Calculated properties

Compound & Symmetry & Theory & Remark & Energy relative to the composition-weighted average of Ge$_2$Sb$_2$Se$_2$Te$_3$ and Ge$_2$Sb$_2$Se$_2$S$_3$ in their Cm forms [meV/atom] \\
\hline
Ge2Sb2Se2TeS2 & Cm & SevenNet-0 (machine-learned potential) & doubtful: the cell and its end members may not have kept one structure & 6.279 \\